r2SCAN predicts that Mo9W2 (C2/m, #12) has a mean atomic volume of 15.7 Å³ per atom.
MACE-MPA-0 (machine-learned potential) predicts that InZrTe (I4/mmm, #139) has a mean atomic volume of 24.4 Å³ per atom.
r2SCAN predicts that Sc6Zr2O (C2/m) has a mean atomic volume of 21.3 Å³ per atom.
PET-OMat-S (machine-learned potential) predicts that Cu2AsCl (P3m1) has a mean atomic volume of 17.7 Å³ per atom.
HSE06 predicts that ordered Ba0.5Ca0.5S (P63/mmc, #194) has a mean atomic volume of 27.4 Å³ per atom.
HSE06 gives IrSr2BaO6 (C2/m, #12) a mean atomic volume of 15.8 Å³ per atom.
MEAM (force field) predicts that PdV (P4/nmm, #129) (remark: doubtful: it relaxed to a cell whose proportions differ from the given one's by over 8%) has a mean atomic volume of 14.4 Å³ per atom.
r2SCAN gives Pb3Sn2SeTe4 (Imm2) a mean atomic volume of 33.1 Å³ per atom.
r2SCAN gives orthorhombic BaGeO3 a mean atomic volume of 17.1 Å³ per atom.
r2SCAN+SOC gives AgTi2Zr3 (P4/mmm, #123) a mean atomic volume of 20.2 Å³ per atom.
PBEsol predicts that ordered Ba0.25Sr0.75PtIn2 (Cm, #8) has a mean atomic volume of 24.3 Å³ per atom.
PBEsol predicts that ordered In0.2Ga0.6Al0.2Sb (Cm, #8) has a mean atomic volume of 29.8 Å³ per atom.